- K₃MgCdBiO₆ (space group C2), lattice parameters set to K₃MgCoBiO₆ values: r2SCAN meta-GGA lowest Γ-point phonon frequency excluding acoustic modes (imaginary reported as negative) 98.88 cm⁻¹
- Hg₃CdSeTe₃ (space group Pmm2), lattice parameters set to Hg₃ZnSeTe₃ values: r2SCAN meta-GGA mean nearest-neighbor separation 2.716 Å, average nearest-neighbor distance at the 4-coordinate Cd site 2.778 Å